HSE06-D3(BJ)//r2SCAN+rVV10 with a CCSD(T) cluster correction gives the etch step (*O)3Si(OH) + HCl(g) → (*O)2SiCl(OH) + *OH (HCl breaking the Si-O back bond) on a-SiO2 slab with a trimethylsilyloxy surface density of 2.1/nm² and a surface OH density of 2.1/nm² (at the silicon atom originally bound to oxygen at 1.61, 1.61, 1.62 and 1.65 Å, with the 1.65 Å bond being cleaved, 1.45 nm² slab model) (remark: not checked against measurements; one patch of a glass that a learned potential made; one site of one small amorphous model; the reference surface relaxed to a lower form) a pre-reaction adsorption energy (negative = favorable) of -0.31 eV and a product energy relative to the separated reactants of 1.64 eV.

RPBE//r2SCAN+rVV10 predicts that the etch step F2(g) → F (on a further Si and a further Si) + F (on the site's own Si), with the surface's Si-Si parted (the first reaction of F2 near the Si-Si dimer bond of (*Ge)(*Si)(*SiH)SiH; Ge in place of one of the site's Si neighbours) on silicon (100)-(2×1) with a single hydrogen on each dimer atom (A = 1.18 nm² per surface cell) (remark: not checked against measurements) has a pre-reaction adsorption energy, negative for a bound state of 0.00 eV and a reaction energy relative to the separated reactants of -5.06 eV.